Task: estimate the DFT (LDA) result for polar orthorhombic (Pca21) Hf0.5Zr0.5O2 with Sc on 9.38% of the cation sites and P on 9.38% of the cation sites (stress-free, one quasi-random Hf13Zr13Sc3P3O64 cell, single domain, axis 1 the long one and 3 along the polarization as counted from fluorite) (remark: not checked against measurements).
Answer: 33 component of the piezoelectric stress tensor e -0.44 C/m2, 31 component of the piezoelectric stress tensor e -0.72 C/m2, 32 component of the piezoelectric stress tensor e -1.12 C/m2, 15 component of the piezoelectric stress tensor e 0.00 C/m2 and 24 component of the piezoelectric stress tensor e 0.80 C/m2